Simulation summary

optB88-vdW//rev-vdW-DF2 gives the dissociation of adsorbed NH3 into adsorbed NH2 and H on O-precovered Ru(0001) (11.8 O atoms per nm²) (1.02 nm² surface supercell) (remark: the same calculation in rev-vdW-DF2 missed its lab check on clean surfaces' barriers; any barrier to entering the layer is left out) an E_a,app (from the gas-phase reactant) of 0.33 eV.
r2SCAN+rVV10//rev-vdW-DF2 gives the dissociation of adsorbed MoO2Br2 into adsorbed MoO2Br and Br on O-precovered Mo(110) (10.7 O atoms per nm²) (1.12 nm² surface supercell) (remark: the same calculation in rev-vdW-DF2 missed its lab check on clean surfaces' barriers; the layer has a lower arrangement that the search missed; the barrier may be too high, as the path starts above the reactants' lowest state; the layer rearranges into a higher form than its reference, and a lower one may exist) an E_a,app (from the gas-phase reactant) of -2.81 eV and a change in apparent activation energy relative to the clean surface, both measured from the gas phase of 2.94 eV.